DFT results

Crystal & System & Functional & Remark & Result \\
\hline
β-Si$_{3}$N$_{4}$(0001) surface terminated with 6.0 NH$_{2}$ and 6.0 NH per nm² & band of the free N-H stretch of hydrogen-bonded NH2 bonded to Hf and Si (one mode per cell) at the reacting site after the step N-HfCl2(NH2)* + NH3 → N-HfCl(NH2)2* + HCl (earlier: HfCl4 binds at N-H and loses Cl as HCl, then NH3 replaces the grafted group's Cl with NH2, releasing HCl), computational cell 1.5 nm² in area & r2SCAN+rVV10 & the product may have lower forms & ⟨d⟩ of the stretching bonds 1.019 Å; bond-parallel Cartesian force constant k$_{∥}$ between the two bonded atoms 39.2 eV/Å² \\
bare ruthenium (0001) substrate & band of the in-plane vibration of H bonded to three Ru (2 modes per cell) at the reacting site after the step Me* → CH2* + H* (earlier: Me is adsorbed alone), computational cell 1.0 nm² in area & PBEsol & not checked against measurements; the product may have lower forms & IR band intensity per simulation cell (electric field along the surface normal) 0.1 km/mol \\